DFT results

1. RhIrNb<sub>2</sub> (No. 123), neutral hydrogen in an interstitial position (H<sub>i</sub>), calculated in a cell of 32 atoms: r2SCAN near-Fermi-level density of states (DOS, window half-width ≈ 0.4 eV) 0.749 states/eV per atom
2. Al<sub>5</sub>CuRh<sub>6</sub> (No. 65): SOGGA calculated E<sub>gap</sub> 0.00 eV
3. Ni<sub>7</sub>Co (No. 225), neutral boron in an interstitial position (B<sub>i</sub>), calculated in a cell of 32 atoms: GAM near-Fermi-level density of states (DOS, window half-width ≈ 0.4 eV) 1.350 states/eV per atom, degree of spin polarisation around E<sub>F</sub> -76.32 %, net spin magnetisation per cell 23.67 μB, maximum local spin moment 1.896 μB
4. In<sub>3</sub>Pt<sub>2</sub> (No. 164), substitutional gallium on the platinum site (Ga<sub>Pt</sub>), site fraction 1/12: rMS-RPBEl (remark: doubtful: it includes the strain energy of another functional's geometry) ΔE<sub>sub</sub> 1.81 eV
5. Nb<sub>3</sub>ZrCN<sub>3</sub> (No. 156): PBEsol mean atomic volume 10.9 Å³ per atom
6. Pd2Au3Cu (C2/m), neutral Pd vacancy (site 3 of 3), 36-atom cell, from the pure elements: HSE06 (remark: doubtful: it includes the strain energy of another functional's geometry) formation energy E<sub>f</sub> 1.03 eV
7. Ag<sub>4</sub>Y<sub>3</sub>Ca (No. 123): LDA near-Fermi-level density of states (DOS, window half-width ≈ 0.4 eV) 0.739 states/eV per atom
8. Al<sub>5</sub>CoNb (No. 123): r²SCAN-L calculated E<sub>gap</sub> 0.00 eV
9. (010)-oriented Sn<sub>5</sub>PbSe<sub>6</sub> surface (No. 12), film thickness 12.7 Å: r2SCAN mean NN distance 2.781 Å, film thickness measured between the outermost atomic centers 11.10 Å, shortest interatomic distance d<sub>min</sub> 2.737 Å
10. AlGa<sub>2</sub>P<sub>2</sub>As (No. 69): GFN1-xTB (tight binding) mean atomic volume 18.0 Å³ per atom
11. PtAu (Cmmm), (100) surface, 6.9 Å film: r2SCAN specific surface energy 1.86 J/m^2
12. ordered AlP<sub>0.5</sub>As<sub>0.5</sub>, (110) film, ≈8-Å-thick layer: PBEsol electron affinity (EA) 4.42 eV
13. Zn<sub>3</sub>Fe<sub>3</sub>Sc<sub>6</sub>B<sub>2</sub>C (No. 12): r2SCAN near-Fermi-level density of states (DOS, window half-width ≈ 0.4 eV) 0.531 states/eV per atom, degree of spin polarisation around E<sub>F</sub> -29.01 %, maximum local spin moment 1.539 μB
14. ZnMg<sub>5</sub>O<sub>6</sub> (No. 123), substitutional gold on the zinc site (Au<sub>Zn</sub>), site fraction 1/4: r2SCAN (remark: doubtful) net spin magnetisation per cell 0.375 μB, maximum local spin moment 0.170 μB
15. (100)-oriented Ru<sub>2</sub>ScP<sub>2</sub> surface (No. 139), film thickness 6.0 Å: LDA near-Fermi-level density of states (DOS, window half-width ≈ 0.2 eV) 0.668 states/eV per atom
16. GeAsSe (No. 12), sheet, 2-layer: rVV10 valence band maximum below the vacuum level 4.86 eV